Calculated properties

At the r2SCAN level, a (001)-oriented surface of In₆ScY₅ (Immm, no. 71) (Y-terminated, with YIn₂ beneath) shows a scalar surface stress ½ Tr f (positive if tensile) of 1.4 N/m.
At the HSE06 level, the complex formed by a vacancy on the O sublattice and an interstitial H atom in θ-Al₂O₃ shows a magnetic moment (q = +3) of 0 μ_B and a magnetic moment (q = -1) of 0 μ_B.
At the r²SCAN with HSE06 band edges level, In vacancy in BaIn2O4 (P21/c) (site 4e at 0.44 0.25 0.45, in the growth that favours it most) shows a defect formation energy ΔHD,q (q = +3, EF = EV) of 1.69 eV, a defect formation energy ΔHD,q (q = +2, EF = EV) of 2.05 eV, a defect formation energy ΔHD,q (q = +1, EF = EV) of 2.68 eV, a defect formation energy ΔHD,q (q = 0, EF = EV) of 3.55 eV and a defect formation energy ΔHD,q (q = -3, EF = EV) of 7.57 eV.
At the r²SCAN+rVV10 level, a (001)-oriented surface of HgCs₂O₂ (I4/mmm, no. 139) (Cs-terminated, with O beneath) shows a surface energy per unit area of 0.3 J/m^2.